Computed values

Formula, Symmetry, experimental value, Method, Remark, E_f [eV per atom]
PdNiSi2, "Pmn2_1, #31", -, vdW-DF, -, -0.3
GaAl3B2N6, "P3m1, #156", -, PET-MAD-S 1.6 (machine-learned potential), -, -1.1
Zn4Si3GeN8, P1, -, SevenNet-0+D3(BJ) (machine-learned potential), -, -0.8
LiMoSe2, "R-3m, #166", -, PBEsol, doubtful: it relaxed to a cell whose proportions differ from the given one's by over 8%, -0.6
rock-salt GeC, -, -, revPBE, doubtful: it includes the strain energy of another functional's geometry, 1.3
HfTaSiGe, "Pmn2_1, #31", -, PBE, -, -0.3
In4As3P, "P-43m, #215", -, r2SCAN, -, -0.4
Lu4Ni7Ge6, "Im-3m, #229", -, PBE, -, -0.7
Sr2AuN, "Cmcm, #63", -, LDA, -, -0.9
Na3As, P63/mmc, "formation enthalpy -205 kJ/mol (single crystal, 298.15 K)", PBEsol, -, -0.4
SnC, "Imm2, #44", -, PET-MAD-S 1.6 (machine-learned potential), doubtful: it includes the strain energy of another functional's geometry, 1.0
SnHfO4, "Cmmm, #65", -, r2SCAN, doubtful: it includes the strain energy of another functional's geometry, -2.9